Calculated properties

According to r2SCAN with half a core hole, an O atom (neighbours Ga at 1.81 Å (which has 4 O), In at 2.09 Å (6 O), In at 2.14 Å (6 O)) in amorphous InGaZnO4 (cooled at 270 K/ps) (defect-free, quenched sample 6, 1 eV broadening, energy scale calibrated to ZnO's measured peak) (remark: such values missed their lab check; a learned potential made the glass) has a X-ray absorption onset E_onset at the O K edge (0.25 Mb criterion) of 532.19 eV, a spectral centroid Ec of the oxygen K-edge absorption in the range 528 to 548 eV of 538.76 eV, a X-ray absorption peak energy Ep (O K edge, 1st of 2 peaks) of 534.7 eV and an E_peak (O K-edge XAS, 2nd of 2 peaks) of 539.3 eV.